First-principles data

ordered MgHf0.5Ti0.5O3 (P4/mmm) was studied in LAK (remark: doubtful), where its direction-averaged hole mass mh (harmonic mean) equals 1.545 m₀.
IGZO (InGaZnO4) (Cm) was studied in DFT-PBE (remark: doubtful), where its direction-averaged hole mass mh (harmonic mean) equals 1.071 m₀.
Within PBEsol+U, CdZn2O3 (Cmc21) is found to have a direction-averaged hole mass mh (harmonic mean) of 0.310 m₀.
A two-dimensional (2D) nanosheet of β-zirconium nitride iodide (thickness 1 layer) was studied in PBE+D3(BJ), where its direction-averaged hole mass mh (harmonic mean) equals 0.452 m₀.
A two-dimensional (2D) nanosheet of ordered InSe0.5S0.5 (P63mc) (thickness 1 layer) was studied in DFT-r2SCAN, where its direction-averaged hole mass mh (harmonic mean) equals 3.902 m₀.
Within r²SCAN+rVV10, ordered Si0.25Ge0.75O2 (P3) is found to have a direction-averaged hole mass mh (harmonic mean) of 2.401 m₀.
A two-dimensional (2D) nanosheet of ordered SnTe0.25S0.75Se (P3m1) (2L) was studied in PBE+D3(BJ), where its direction-averaged hole mass mh (harmonic mean) equals 0.397 m₀.
LuScGa2O6 (P-3m1) was studied in DFT-PBE, where its direction-averaged hole mass mh (harmonic mean) equals 1.189 m₀.
W2MoS3Se3 (Cm) was studied in vdW-DF2, where its direction-averaged hole mass mh (harmonic mean) equals 0.818 m₀.
Mg5HgSTeSe4 (Cm) was studied in DFT-PBE, where its direction-averaged hole mass mh (harmonic mean) equals 0.434 m₀.
AlInSc2O6 (Cm) was studied in DFT-PBEsol, where its direction-averaged hole mass mh (harmonic mean) equals 2.056 m₀.
Li3GaAl2O6 (C2/m) was studied in DFT (LDA) (remark: doubtful), where its direction-averaged hole mass mh (harmonic mean) equals 1.103 m₀.
ordered AlSb0.5P0.5 (P-4m2) was studied in DFT-r2SCAN, where its direction-averaged hole mass mh (harmonic mean) equals 0.259 m₀, its highest phonon frequency at q = 0 for the cell used in the calculation equals 388.0 cm-1 and its mixing energy relative to AlSb and AlP in the F-43m structure equals 80.64 meV per atom.
Sr2HfSnO6 (Pmna) was studied in DFT-PBE, where its direction-averaged hole mass mh (harmonic mean) equals 2.071 m₀.
YSc2In2N5 (Immm) was studied in DFT-PBEsol, where its direction-averaged hole mass mh (harmonic mean) equals 0.419 m₀, its VRH shear modulus G equals 106.8 GPa and its Hill-averaged Young's modulus equals 269.6 GPa.
Within DFT-PBE, 2H-molybdenum ditelluride (P63/mmc) (remark: doubtful) is found to have a direction-averaged hole mass mh (harmonic mean) of 1.500 m₀.
A two-dimensional (2D) nanosheet of tin dioxide (SnO2) (P63mc) (thickness 1 layer) was studied in GLLB-SC, where its direction-averaged hole mass mh (harmonic mean) equals 4.075 m₀.
Within DFT-PBEsol, ordered HgAl1.5In0.5Se4 (C2) is found to have a direction-averaged hole mass mh (harmonic mean) of 0.299 m₀ and a mixing energy relative to HgIn2Se4 and HgAl2Se4 in the I-4 structure of 1.417 meV per atom.
W3MoS4Te2Se2 (Pm) was studied in r²SCAN+D3(BJ), where its direction-averaged hole mass mh (harmonic mean) equals 0.942 m₀ and its mixing energy relative to W3MoS4Se4 and W3MoS4Te4 in the Pm structure equals -0.447 meV per atom.
Within DFT-PBEsol, ordered ScIn0.5Ga0.5O3 (R3) (remark: doubtful) is found to have a direction-averaged hole mass mh (harmonic mean) of 1.468 m₀.
TaReS4 (Pm) was studied in optB86b-vdW, where its direction-averaged hole mass mh (harmonic mean) equals 0.758 m₀.
Within DFT-r2SCAN, ordered LuAl0.5Ga0.5O3 (R3) (remark: doubtful) is found to have a direction-averaged hole mass mh (harmonic mean) of 2.622 m₀.
Within DFT-r2SCAN, SnHf3O8 (Immm) is found to have a direction-averaged hole mass mh (harmonic mean) of 1.910 m₀.
Within LAK, AgAuRe2O8 (I-4) (remark: doubtful) is found to have a direction-averaged hole mass mh (harmonic mean) of 2.330 m₀.